Crystal	Symmetry	System	Theory	Remark	Result
wurtzite AlN	P63mc	C on N's site next to a vacancy of Al, charge -1, spin 1/2, about Cs symmetry, nucleus: N with 3 Al at 1.80 to 1.83 Å, 3.44 Å from the atom with the most spin, mean of 2 alike	hybrid DFT (HSE06)	this charge is never the stable one	isotropic ¹⁴N hyperfine coupling a 4.68 MHz; axial ¹⁴N hyperfine coupling b (A∥ = a + 2b) 3.17 MHz; quadrupole coupling eQVzz/h of ¹⁴N 0.70 MHz; field-gradient asymmetry η 0.55; net spin on the atom (in its Voronoi cell) 0.064 electrons; net s spin on the atom (in its PAW sphere) 0.003 electrons
GaN	-	nitrogen–gallium divacancy (VN–VGa), charge +2, spin 1, about Cs symmetry, nucleus: N with 3 Ga at 1.92 to 1.93 Å, with the most spin, mean of 2 alike	PBEsol on HSE06 geometries	-	isotropic ¹⁴N hyperfine coupling a 11.9 MHz; axial ¹⁴N hyperfine coupling b (A∥ = a + 2b) 14.4 MHz; quadrupole coupling eQVzz/h of ¹⁴N 2.53 MHz; net spin on the atom (in its Voronoi cell) 0.644 electrons
β-Si$_{3}$N$_{4}$	-	defect pair of a nitrogen vacancy and boron incorporated on the silicon sublattice (VN–BSi), charge +1, spin 1/2, on the N site with 3 Si at a mean 1.73 Å, about Cs symmetry, nucleus: N with 3 Si at 1.70 to 1.76 Å, 1.7 Å from the atom with the most spin	PBEsol on HSE06 geometries	this charge is never the stable one	isotropic ¹⁴N hyperfine coupling a 12.5 MHz; axial ¹⁴N hyperfine coupling b (A∥ = a + 2b) 1.82 MHz; quadrupole coupling eQVzz/h of ¹⁴N -2.11 MHz; net spin on the atom (in its Voronoi cell) 0.038 electrons
sinoite (Si$_{2}$N$_{2}$O)	-	zinc incorporated on the silicon sublattice (ZnSi), charge +1, spin 3/2, about C1 symmetry, nucleus: N with 2 Si at 1.74 to 1.75 Å and 1 Zn at 1.92 Å, 3.02 Å from the atom with the most spin	PBEsol on HSE06 geometries	not fully relaxed	isotropic ¹⁴N hyperfine coupling a 4.86 MHz; axial ¹⁴N hyperfine coupling b (A∥ = a + 2b) 8.46 MHz; quadrupole coupling eQVzz/h of ¹⁴N 2.74 MHz; net spin on the atom (in its Voronoi cell) 0.565 electrons